Simulation summary

At the HISS level, Sc3Pb in Pm-3m shows a softest optical mode frequency at q = 0 (negative if unstable) of 120.8 cm-1.
At the r2SCAN level, Ca2BiBr in R-3m (+1% uniaxial strain along [0001]) shows a softest optical mode frequency at q = 0 (negative if unstable) of 37.71 cm-1.